Calculated properties

Task: estimate the GGA-PBE result for HfZr (space group Cmmm, #65).
Answer: first-shell Hf bond distance (max.) 3.204 Å

Task: estimate the WC result for Mn₃GaN (manganese gallium nitride) (space group Pm3̄m, #221).
Answer: net magnetic moment μ 0.55 μB per atom

Task: estimate the GGA-PBEsol result for B₄N₃P (space group Amm2, #38) (remark: without LO-TO splitting).
Answer: top zone-centre optical mode 1095 cm⁻¹

Q: What does PBE+D3(BJ) give for Ge₃Si₃N₈ (space group R3̄m, #166)?
A: The electron band mass is 0.37 mₑ.

Q: What does MACE-MPA-0 (machine-learned potential) give for HfTiVN₃ (space group I4mm, #107) (-0.5% equibiaxial strain in (001))?
A: The V/N is 10.2 Å^3/atom.

Task: estimate the GGA-PBE result for NaAuF4 (space group I4/mcm) (-1% biaxial strain in the (110) plane) (remark: doubtful).
Answer: hole effective mass mh* harmonically averaged over directions 2.376 mₑ

Task: estimate the r2SCAN+rVV10 result for Li₂FeCoP₂ (space group P4̄m2, #115) (-1% equibiaxial strain in (001)) (remark: doubtful: the average over energy may be far from the value at the Fermi level itself, and can even change the other way).
Answer: density of states within about 0.2 eV of the Fermi energy 0.221 states/eV per atom

Task: estimate the HSE06@PBE result for Na₃ClI₂ (space group P3̄m1, #164) (+3% equibiaxial strain in (0001)).
Answer: calculated smallest valence-to-conduction band gap at the same k-point 4.271 eV

Q: What does CHGNet 0.3.0 (machine-learned potential) give for CaAl2Si2-type BaCd2As2 (space group P-3m1)?
A: The V/N is 28.9 Å^3/atom.

Q: What does GFN1-xTB (tight binding) give for InGaP2 (space group Cm) (at 1.5 GPa)?
A: The V/N is 23.6 Å^3/atom.

Q: What does WC give for WMo (space group Cmmm) (-3.6% biaxial strain in the (001) plane, other dimensions held) (remark: without LO-TO splitting)?
A: The top zone-centre optical mode is 282 cm⁻¹.

Task: estimate the vdW-DF-cx result for TaNbO₅ (space group I4mm, #107).
Answer: calculated band-gap energy 1.31 eV